Q: What does VASP (PBE, half hole) give for the mixed FSi–SiH dimer structure (ε = −2%)?
A: The Si(2p) core-electron binding energy shift at the left atom is 1.14 eV and the shift in 2p binding energy of the Si atom on the right is 0.26 eV.

Task: estimate the DFT-r2SCAN result for AlIr7 (space group P4/mmm).
Answer: heat of formation -0.21 eV per atom

Task: estimate the a learned potential, on a structure that the potential relaxed and DFT didn't result for WTc2AlSi (space group I4mm).
Answer: volume of the MLFF-optimized structure without DFT optimization 13.92 Å³ per atom, E_f (MLIP energy and geometry, not DFT-relaxed) -0.346 eV per atom and ML-potential decomposition energy (negative if stable, structure relaxed by the potential and not by DFT) 75 meV/atom

Q: What does r2SCAN+rVV10 give for Pb2I3Br (space group P3m1)?
A: The crystallographic density Dx is 5.99 g/cc, the formation energy with respect to competing phases is 12 meV/atom and the cohesive energy (E_coh) is 2.81 eV per atom.